Simulation summary

Ni6BeSi (No. 123) by Meep, on r2SCAN => wire-grid extinction ratio (ER) at λ = 193 nm 19.3 dB, optical transmission through the wire-grid polarizer (WGP) at 193 nm 28 %
Ba3InO (No. 74), gap: HSE06, wavelength: 193, period: 100, width: 30, height: 150 by Meep, on r2SCAN => wire-grid extinction ratio (ER) at λ = 193 nm 3.4 dB, optical transmission through the wire-grid polarizer (WGP) at 193 nm 19 %